When the Si-Zn pair (Si_Ga–Zn_Ga) in GaAs (Cs-symmetric defect, net charge 0) is calculated with HSE06 at r²SCAN's lattice, the average Si–As bond length (4 bonds of the defect Si, 64-site supercell, single k-point) is 2.389 angstrom.